First-principles data

trigonal silver fulminate (AgNCO), phosphorus incorporated on the oxygen sublattice, 1-in-6 replacement
functional: PBEsol
remark: doubtful
M_tot per cell: 0.499 μB
maximum local spin moment: 0.059 μB